With HSE03, we obtain for an In dopant on a Zn site in SnZnRh₄Sc₂ (space group R3̄m) (substituted fraction x = 1/4) a density of electronic states g(E) within roughly 0.4 eV on either side of the Fermi level of 0.333 states/eV per atom.
With OFR2, we obtain for a La dopant on a Ba site (12-fold site) in IrSr₆Ba₈ (space group R3̄) (substituted fraction x = 1/16) a density of electronic states g(E) within roughly 0.4 eV on either side of the Fermi level of 1.415 states/eV per atom.
With HSE06 hybrid DFT, we obtain for ZrHfCN (space group P4mm) a density of electronic states g(E) within roughly 0.4 eV on either side of the Fermi level of 0.196 states/eV per atom.
With r2SCAN meta-GGA, we obtain for a neutral Pt monovacancy (site 3 of 4) in Pt₉CrNb₂ (space group P4/mmm) (24-atom simulation cell) a density of electronic states g(E) within roughly 0.4 eV on either side of the Fermi level of 0.491 states/eV per atom, a DOS spin polarization near EF of 32.81 %, a net spin magnetisation per cell of 8.409 μ_B and a largest local spin magnetic moment μ_spin of 3.700 μ_B.
Calculations on a Pt dopant on a Rh site (next to 10 Ir and 2 Rh) in Rh₃Ir₅ (space group Cmmm) (substituted fraction x = 1/12) with r²SCAN+SOC yield a density of electronic states g(E) within roughly 0.4 eV on either side of the Fermi level of 1.057 states/eV per atom.
With DFT (PBEsol), we obtain for a Hg dopant on a Ga site in L12 GaFe₃ (12.5% Hg-doped) a density of electronic states g(E) within roughly 0.4 eV on either side of the Fermi level of 0.707 states/eV per atom, a DOS spin polarization near EF of -17.76 %, a net spin magnetisation per cell of 55.5 μ_B and a largest local spin magnetic moment μ_spin of 2.391 μ_B.
With HISS, we obtain for F substituting for N in Ba2RuZnN (space group P4/mmm) (1 in 6) a density of electronic states g(E) within roughly 0.4 eV on either side of the Fermi level of 0.439 states/eV per atom.
With BEEF-vdW, we obtain for a Mo dopant on a Nb site (site 1 of 3) in V₂Nb₃C₂N₃ (space group P3m1) (substituted fraction x = 1/12) a density of electronic states g(E) within roughly 0.4 eV on either side of the Fermi level of 0.509 states/eV per atom.
Calculations on Nb2PtPd9 (space group P4/mmm) with AM05 yield a density of electronic states g(E) within roughly 0.4 eV on either side of the Fermi level of 0.533 states/eV per atom.
With EV93, we obtain for Pb₃SnCd₂Be₂As₈ (space group C2) a density of electronic states g(E) within roughly 0.4 eV on either side of the Fermi level of 0.104 states/eV per atom.
Calculations on a Sb dopant on an Ag site in Ag₃Pt (space group Pm3̄m) (substituted fraction x = 1/24) with DFT (PBEsol) yield a density of electronic states g(E) within roughly 0.4 eV on either side of the Fermi level of 0.277 states/eV per atom.
Calculations on a neutral As-on-Ni antisite in Nb4NiAs (space group P4/mcc) (24-atom cell) with HSE12 yield a density of electronic states g(E) within roughly 0.4 eV on either side of the Fermi level of 0.501 states/eV per atom.
With DFT (PBEsol), we obtain for a Pd dopant on a Co site (next to 8 Co and 4 Ni) in Ni₄Co₅ (space group I4/mmm) (substituted fraction x = 1/15) a density of electronic states g(E) within roughly 0.4 eV on either side of the Fermi level of 1.092 states/eV per atom, a DOS spin polarization near EF of -59.87 %, a net spin magnetisation per cell of 30.64 μ_B and a largest local spin magnetic moment μ_spin of 1.713 μ_B.
Calculations on Sn₄Ni₃IrSr₂ (space group P4̄m2) with r2SCAN meta-GGA yield a density of electronic states g(E) within roughly 0.4 eV on either side of the Fermi level of 0.584 states/eV per atom.
Calculations on a Ta dopant on a Hf site in Ir₉ZrHf₂ (space group P4/mmm) (substituted fraction x = 1/4) with DFT-LDA yield a density of electronic states g(E) within roughly 0.4 eV on either side of the Fermi level of 0.684 states/eV per atom.
With WC, we obtain for Re at a substitutional site in Ir (space group I4/mmm) (substituted fraction x = 1/36) a density of electronic states g(E) within roughly 0.4 eV on either side of the Fermi level of 0.930 states/eV per atom.
With r2SCAN meta-GGA, we obtain for ZnPtZr (space group P6̄2m) a density of electronic states g(E) within roughly 0.4 eV on either side of the Fermi level of 0.597 states/eV per atom.
With DFT (PBEsol), we obtain for La2Pt3NiAl4 (space group P-4m2) a density of electronic states g(E) within roughly 0.4 eV on either side of the Fermi level of 0.736 states/eV per atom.
With DFT (PBEsol), we obtain for a Rh dopant on a Pt site in MnP-type PtSi (12.5% Rh-doped) a density of electronic states g(E) within roughly 0.4 eV on either side of the Fermi level of 0.228 states/eV per atom.
Calculations on P substituting for As (7-fold site) in Sc3As2 (space group Pnma) (1 in 16) with r2SCAN meta-GGA yield a density of electronic states g(E) within roughly 0.4 eV on either side of the Fermi level of 0.722 states/eV per atom.
Calculations on an As dopant on a S site (site 1 of 2) in Zr₄S₂Se₅Te (space group P3m1) (substituted fraction x = 1/6) with r2SCAN meta-GGA yield a density of electronic states g(E) within roughly 0.4 eV on either side of the Fermi level of 0.192 states/eV per atom.
Calculations on a neutral Co monovacancy in Ni₃CoCa₂P₄ (space group P4̄m2) (40-atom simulation cell) with HSE06 hybrid DFT yield a density of electronic states g(E) within roughly 0.4 eV on either side of the Fermi level of 0.253 states/eV per atom, a DOS spin polarization near EF of 10.98 %, a net spin magnetisation per cell of 10.46 μ_B and a largest local spin magnetic moment μ_spin of 1.961 μ_B.
With HSE06 hybrid DFT, we obtain for Au₂Pt₃ (space group P3̄m1) a density of electronic states g(E) within roughly 0.4 eV on either side of the Fermi level of 0.651 states/eV per atom.
With HSE06 hybrid DFT, we obtain for a Pb dopant on a Nb site in ordered Ta₀.₅Nb₀.₅W (space group F4̄3m) (substituted fraction x = 1/8) (remark: doubtful) a density of electronic states g(E) within roughly 0.4 eV on either side of the Fermi level of 0.584 states/eV per atom.